DFT results

Mg3Be (P63/mmc, no. 194) by r2SCAN+D4 (remark: doubtful: it includes the strain energy of another functional's geometry) -> enthalpy of mixing ΔH_mix with respect to pure P63/mmc beryllium and P63/mmc magnesium 235.0 meV atom⁻¹